Calculated properties

r2SCAN+SOC gives the (100) surface of Pd-Au-Cu compound Pd3Au3Cu2 in Immm (7.8 Å thin film) (remark: doubtful: it includes the strain energy of another functional's geometry) a surface energy of 1.59 J/m2.
r2SCAN gives the (110) surface of Cs2AgFeCl6 in Fm-3m (10.7 Å film) (remark: not the ground state) a largest spin moment on one atom of 4.016 μB.